Within r2SCAN, MgHfRuRh intermetallic (F-43m) is found to have a volume-specific absorption cross-section σ_abs/V of a small sphere in H₂O (400–700 nm) of 18 μm²/μm³ and a volume-specific absorption cross-section σ_abs/V of a small sphere in H₂O (700–1350 nm) of 6.3 μm²/μm³. the calcium platinum antimonide CaPt₂Sb₂ (P2₁/m) was studied in r2SCAN, where its volume-specific absorption cross-section σ_abs/V of a small sphere in H₂O (400–700 nm) equals 22 μm²/μm³ and its volume-specific absorption cross-section σ_abs/V of a small sphere in H₂O (700–1350 nm) equals 6.2 μm²/μm³. Within r2SCAN, the hafnium selenide Hf₂Se₃ (C2/c) is found to have a volume-specific absorption cross-section σ_abs/V of a small sphere in H₂O (400–700 nm) of 21 μm²/μm³ and a volume-specific absorption cross-section σ_abs/V of a small sphere in H₂O (700–1350 nm) of 12 μm²/μm³. Within r2SCAN, the gallium vanadium sulfide GaVS₂ (P-6m2) is found to have a volume-specific absorption cross-section σ_abs/V of a small sphere in H₂O (400–700 nm) of 19 μm²/μm³ and a volume-specific absorption cross-section σ_abs/V of a small sphere in H₂O (700–1350 nm) of 5.6 μm²/μm³. Within r2SCAN, YZrRh₂ intermetallic (P4/mmm) is found to have a volume-specific absorption cross-section σ_abs/V of a small sphere in H₂O (400–700 nm) of 18 μm²/μm³ and a volume-specific absorption cross-section σ_abs/V of a small sphere in H₂O (700–1350 nm) of 7.1 μm²/μm³. MgNi₂Zn intermetallic (I4/mmm) was studied in r2SCAN, where its volume-specific absorption cross-section σ_abs/V of a small sphere in H₂O (400–700 nm) equals 24 μm²/μm³ and its volume-specific absorption cross-section σ_abs/V of a small sphere in H₂O (700–1350 nm) equals 5.1 μm²/μm³. the scandium gallium phosphide Sc₂GaP (Cmcm) was studied in r2SCAN, where its volume-specific absorption cross-section σ_abs/V of a small sphere in H₂O (400–700 nm) equals 16 μm²/μm³ and its volume-specific absorption cross-section σ_abs/V of a small sphere in H₂O (700–1350 nm) equals 6.5 μm²/μm³. Within r2SCAN, Hf₃Ni₁₂Sn intermetallic (P4/mmm) is found to have a volume-specific absorption cross-section σ_abs/V of a small sphere in H₂O (400–700 nm) of 11 μm²/μm³ and a volume-specific absorption cross-section σ_abs/V of a small sphere in H₂O (700–1350 nm) of 2.3 μm²/μm³. Within r2SCAN, MgZn₄Sn intermetallic (F-43m) is found to have a volume-specific absorption cross-section σ_abs/V of a small sphere in H₂O (400–700 nm) of 3.8 μm²/μm³ and a volume-specific absorption cross-section σ_abs/V of a small sphere in H₂O (700–1350 nm) of 0.97 μm²/μm³. La₈IrGa₂ intermetallic (C2/m) was studied in r2SCAN, where its volume-specific absorption cross-section σ_abs/V of a small sphere in H₂O (400–700 nm) equals 15 μm²/μm³ and its volume-specific absorption cross-section σ_abs/V of a small sphere in H₂O (700–1350 nm) equals 4.0 μm²/μm³. the barium nickel germanide Ba₂Ni₂Ge (R-3m) was studied in r2SCAN+rVV10, where its volume-specific absorption cross-section σ_abs/V of a small sphere in H₂O (400–700 nm) equals 25 μm²/μm³ and its volume-specific absorption cross-section σ_abs/V of a small sphere in H₂O (700–1350 nm) equals 8.4 μm²/μm³. Ni₂Zn₂Al intermetallic (Imma) was studied in r2SCAN, where its volume-specific absorption cross-section σ_abs/V of a small sphere in H₂O (400–700 nm) equals 23 μm²/μm³ and its volume-specific absorption cross-section σ_abs/V of a small sphere in H₂O (700–1350 nm) equals 6.0 μm²/μm³. LaAg3 (Cmcm) was studied in r2SCAN, where its volume-specific absorption cross-section σ_abs/V of a small sphere in H₂O (400–700 nm) equals 27 μm²/μm³ and its volume-specific absorption cross-section σ_abs/V of a small sphere in H₂O (700–1350 nm) equals 5.5 μm²/μm³. Within r2SCAN, Y₃Cu₂Ga intermetallic (P4/mmm) is found to have a volume-specific absorption cross-section σ_abs/V of a small sphere in H₂O (400–700 nm) of 19 μm²/μm³ and a volume-specific absorption cross-section σ_abs/V of a small sphere in H₂O (700–1350 nm) of 6.9 μm²/μm³. Within r2SCAN, YZrPd4Al2 (P-6m2) is found to have a volume-specific absorption cross-section σ_abs/V of a small sphere in H₂O (400–700 nm) of 18 μm²/μm³ and a volume-specific absorption cross-section σ_abs/V of a small sphere in H₂O (700–1350 nm) of 7.2 μm²/μm³. LaZn₂Al intermetallic (Amm2) was studied in r2SCAN, where its volume-specific absorption cross-section σ_abs/V of a small sphere in H₂O (400–700 nm) equals 12 μm²/μm³ and its volume-specific absorption cross-section σ_abs/V of a small sphere in H₂O (700–1350 nm) equals 3.7 μm²/μm³. Mg₅Ir₄Sn intermetallic (C2/m) was studied in r2SCAN, where its volume-specific absorption cross-section σ_abs/V of a small sphere in H₂O (400–700 nm) equals 21 μm²/μm³ and its volume-specific absorption cross-section σ_abs/V of a small sphere in H₂O (700–1350 nm) equals 4.8 μm²/μm³. Al₂Y₂GeSi (Amm2) was studied in r2SCAN, where its volume-specific absorption cross-section σ_abs/V of a small sphere in H₂O (400–700 nm) equals 11 μm²/μm³ and its volume-specific absorption cross-section σ_abs/V of a small sphere in H₂O (700–1350 nm) equals 4.5 μm²/μm³. SnSc₃CN (P-3m1) was studied in r2SCAN, where its volume-specific absorption cross-section σ_abs/V of a small sphere in H₂O (400–700 nm) equals 20 μm²/μm³ and its volume-specific absorption cross-section σ_abs/V of a small sphere in H₂O (700–1350 nm) equals 5.2 μm²/μm³. Within r2SCAN, CaInGa₄ intermetallic (P6/mmm) is found to have a volume-specific absorption cross-section σ_abs/V of a small sphere in H₂O (400–700 nm) of 6.8 μm²/μm³ and a volume-specific absorption cross-section σ_abs/V of a small sphere in H₂O (700–1350 nm) of 2.1 μm²/μm³. Within r2SCAN, Sc₂Pd₈Au intermetallic (C2/m) is found to have a volume-specific absorption cross-section σ_abs/V of a small sphere in H₂O (400–700 nm) of 15 μm²/μm³ and a volume-specific absorption cross-section σ_abs/V of a small sphere in H₂O (700–1350 nm) of 5.0 μm²/μm³. SrAu3Sn (I4mm) was studied in r2SCAN, where its volume-specific absorption cross-section σ_abs/V of a small sphere in H₂O (400–700 nm) equals 22 μm²/μm³ and its volume-specific absorption cross-section σ_abs/V of a small sphere in H₂O (700–1350 nm) equals 4.0 μm²/μm³. FeEuOSe (P4/nmm) was studied in r2SCAN, where its volume-specific absorption cross-section σ_abs/V of a small sphere in H₂O (400–700 nm) equals 12 μm²/μm³ and its volume-specific absorption cross-section σ_abs/V of a small sphere in H₂O (700–1350 nm) equals 4.2 μm²/μm³. CuZn₂ intermetallic (Pnma) was studied in r2SCAN, where its volume-specific absorption cross-section σ_abs/V of a small sphere in H₂O (400–700 nm) equals 17 μm²/μm³ and its volume-specific absorption cross-section σ_abs/V of a small sphere in H₂O (700–1350 nm) equals 1.6 μm²/μm³.